DFT results

At the r2SCAN+rVV10 level, rhombohedral Ba2PtSi (space group R3m, rhombohedral) shows a perceptual lightness L* of 75, a CIE a* of 0.00, a CIELAB b* of 10 and a CIELAB chroma of 10.
At the r²SCAN level, Ca4Ni2RuC5 (space group C2/m) shows a mean atomic volume of 16.1 Å3/atom.
At the HSE level, chalcopyrite silver indium telluride shows a computed Eg (direct) of 0.99 eV, a computed Eg (with SOC) of 0.76 eV and a computed Eg^dir (with SOC) of 0.76 eV. When it is measured, the smallest direct gap is 1.12 eV (300 K, absorption) and the band gap is 0.96 eV (chalcopyrite).
At the r2SCAN+rVV10 level, monoclinic PdSnS4 (space group P2/m, monoclinic) shows an average net Bader charge per Pd atom of 0.61 e, an average net Bader charge per Sn atom of 1.68 e and an average net Bader charge per S atom of -0.57 e.
At the r²SCAN level, BaMnS3 (space group Pnma) shows a computed Eg (direct) of 0.60 eV.
According to r²SCAN, hexagonal Y8IrIn3 (space group P6_3mc, hexagonal) has a mean Bader basin volume V_Bader of Y of 19.5 Å^3, a mean Bader basin volume V_Bader of Ir of 43.1 Å^3 and a mean Bader basin volume V_Bader of In of 45.2 Å^3.
According to r2SCAN+rVV10, monoclinic Rh2SeSCl2 (space group Cm, monoclinic) has a Rh–S nearest-neighbor distance of 2.30 Å, a Rh–Se nearest-neighbor distance of 2.39 Å and a Rh–Cl nearest-neighbor distance of 2.47 Å.
According to r²SCAN, tetragonal CaCu4P2 (space group P4_2/mnm, tetragonal) has a bulk resistivity times mean free path along the axis where the product is largest of 45.7 ×10⁻¹⁶ Ω m².
At the r2SCAN with spin–orbit coupling level, monoclinic C10H10Cl2N6O2Zn (space group P2_1/m, monoclinic) shows a spin-orbit-induced spin splitting in the valence band of 0.00 meV, a valence-band spin-splitting strength αv of 0.00 eV Å, a SOC-induced conduction-band spin splitting of 0.00 meV and a linear spin-splitting coefficient of the conduction band of 0.00 eV Å.
At the r²SCAN level, Ca2IrSi3 (space group Fmmm) shows a reflection dip wavelength λ_dip of 480 nm and a reflectance at the dip of 35 %.
At the r²SCAN level, orthorhombic Ir2ZnSi (space group Cmcm, orthorhombic) shows a mean atomic volume of 13.7 Å3/atom.
At the r²SCAN level, Rh2IrCu (space group P4/mmm) shows an interband contribution to ε2 at 3 eV of 15 and an interband contribution to ε2 at 5 eV of 5.4.
According to r²SCAN, SrNpTiO6 (space group P-31c) has an electron mass m* in the basal (ab) plane of 10 m_e.
At the r2SCAN+U level, Cr3(P2O7)2 (space group P-1) shows an average net Bader charge per Cr atom of 1.86 e, an average net Bader charge per P atom of 3.90 e and an average net Bader charge per O atom of -1.51 e.
According to r2SCAN+rVV10, monoclinic La6AuTe5 (space group C2/m, monoclinic) has a bulk modulus B0 of 58 GPa.
According to r²SCAN, trigonal NbVC (space group P3m1, trigonal) (remark: metallic, and in good metals electrons carry most of the heat) has an electronic thermal conductivity from the Wiedemann–Franz law at room temperature of 26 W/mK, a ratio of bulk to shear moduli (K/G) of 2.82, a vl of 6.97 km/s, a transverse elastic wave velocity vt of 3.42 km/s, a mean acoustic wave velocity of 3.84 km/s, a Debye temperature θD of 493 K and a κL,min of 1.4 W/mK.